Calculated properties

1. amorphous SiO2 carrying 2.1 Me3SiO and 2.1 OH per square nanometre, one impact of a neutral 25 eV Ar atom, normal incidence at 0 K, aimed 0.1 Å off the highest Si, the path missing an H 1.8 Å above the top by 1.55 Å and a second H 1.9 Å above the top by 1.67 Å: r2SCAN+rVV10 on r2SCAN geometries (remark: not checked against measurements; a longer run might end differently; one trajectory, not a mean; a learned potential made the glass) E(relaxed slab) + E(departed species at rest) − E(initial slab) − E(free projectile) 4.03 eV
2. initially bare Si(100), with buckled dimers (p(2×2)), after adding 13.5 F per nm², one impact of a neutral 50 eV Ar atom, incident at 30° from the normal, on a line that passes 1.53 Å from F 1.0 Å above the top and 1.74 Å from F 0.9 Å above the top, slab at 0 K: DFT-r2SCAN (remark: not checked against measurements; a longer run might end differently; one trajectory, not a mean) E(relaxed slab) + E(departed species at rest) − E(initial slab) − E(free projectile) 5.63 eV